vanadium diantimonide (space group No. 140), double counting: fixed, kelvin: 600 by PBEsol+DMFT at 600 K with a fixed double counting, paramagnetic -> paramagnet's gap by DMFT 0.0 eV, mass enhancement by DMFT 1.8, electronic heat capacity coefficient γ by DMFT, per formula unit 16.6 mJ/(mol K²), paramagnet's largest lasting local moment along one axis by DMFT 1.0 μB, largest instantaneous local moment along one axis by DMFT 2.16 μB